Calculations on an isolated neutral Ca–Se atom pair (lowest-energy state found, with respect to the isolated atoms) with scalar-relativistic ωB97M-V (remark: not checked against measurements) yield an interaction energy (0.25 Å apart) of 7495.9 eV, an interaction energy (0.3 Å apart) of 4874.5 eV, an interaction energy (0.35 Å apart) of 3357.4 eV, an interaction energy (0.4 Å apart) of 2414.8 eV, an interaction energy (0.45 Å apart) of 1730.1 eV and an interaction energy (0.5 Å apart) of 1242.6 eV.
With scalar-relativistic PBE0, we obtain for an isolated neutral K–Re atom pair (lowest-energy state found, with respect to the isolated atoms) (remark: not checked against measurements) an interaction energy (0.7 Å apart) of 617.0 eV, an interaction energy (0.8 Å apart) of 370.7 eV and an interaction energy (0.9 Å apart) of 227.7 eV.
With scalar-relativistic ωB97M-V, we obtain for an isolated neutral F–Rh atom pair (lowest-energy state found, with respect to the isolated atoms) (remark: not checked against measurements) an interaction energy (0.2 Å apart) of 7653.8 eV, an interaction energy (0.25 Å apart) of 4743.1 eV, an interaction energy (0.3 Å apart) of 3085.2 eV, an interaction energy (0.35 Å apart) of 2105.6 eV, an interaction energy (0.4 Å apart) of 1498.5 eV and an interaction energy (0.45 Å apart) of 1095.9 eV.
Calculations on an isolated neutral Ti–Te atom pair (lowest-energy state found, with respect to the isolated atoms) with scalar-relativistic ωB97M-V (remark: not checked against measurements) yield an interaction energy (2 Å apart) of -0.364 eV and an interaction energy (2.2 Å apart) of -2.341 eV.
Calculations on an isolated neutral Cu–Pb atom pair (lowest-energy state found, with respect to the isolated atoms) with scalar-relativistic Hartree-Fock (remark: not checked against measurements) yield an interaction energy (0.35 Å apart) of 8328.1 eV, an interaction energy (0.4 Å apart) of 5714.1 eV, an interaction energy (0.45 Å apart) of 4046.2 eV, an interaction energy (0.5 Å apart) of 2910.4 eV, an interaction energy (0.6 Å apart) of 1535.0 eV and an interaction energy (0.7 Å apart) of 858.3 eV.
With scalar-relativistic r²SCAN, we obtain for an isolated neutral Cr–Zn atom pair (lowest-energy state found, with respect to the isolated atoms) (remark: not checked against measurements) an interaction energy (1.2 Å apart) of 37.11 eV, an interaction energy (1.3 Å apart) of 24.74 eV, an interaction energy (1.4 Å apart) of 16.55 eV, an interaction energy (1.5 Å apart) of 11.02 eV, an interaction energy (1.6 Å apart) of 7.322 eV and an interaction energy (1.8 Å apart) of 3.049 eV.
With scalar-relativistic ωB97M-V, we obtain for an isolated neutral Lu–Hf atom pair (lowest-energy state found, with respect to the isolated atoms) (remark: not checked against measurements) an interaction energy (0.9 Å apart) of 429.7 eV and an interaction energy (1 Å apart) of 255.5 eV.
Calculations on an isolated neutral S–Ga atom pair (lowest-energy state found, with respect to the isolated atoms) with scalar-relativistic LDA (remark: not checked against measurements) yield an interaction energy (0.5 Å apart) of 964.7 eV, an interaction energy (0.6 Å apart) of 534.6 eV, an interaction energy (0.7 Å apart) of 298.2 eV, an interaction energy (0.8 Å apart) of 175.0 eV, an interaction energy (0.9 Å apart) of 107.9 eV and an interaction energy (1 Å apart) of 68.51 eV.